DFT results

[r2SCAN] Au3Cd in Fm-3m: lowest zone-centre optic mode frequency (negative when imaginary) = 76.51 cm^-1
[PBEsol] SnSi3C4 in P-43m, uniaxial strain ∥ [111]: -3.6%, transverse dimensions constant: lowest zone-centre optic mode frequency (negative when imaginary) = 217.1 cm^-1, mean electronic dielectric constant ε∞ = 8.001, static refractive index n(0) averaged over directions = 2.829